DFT results

| Formula | Space group | System | Functional | Theoretical E_g [eV] |
|---|---|---|---|---|
| Cd2Zn3S3Se2 | Imm2 | under biaxial strain of +2% in the (010) plane | HSE06 | 2.09 |